DFT results

Calculations on diffusion of sulfur atoms along the Σ9 coincidence-site-lattice symmetric tilt boundary (221)[1-10] in fcc silver with RPBE (remark: the same calculation in r2SCAN missed its lab check) yield an Em(S_Ag–V_Ag) along [1-10] of 0.21 eV, an Em(S_Ag–V_Ag) along [11-4] of 0.55 eV and a barrier to sulfur migration by an interstitial or interstitialcy mechanism along [1-10] of 0.32 eV.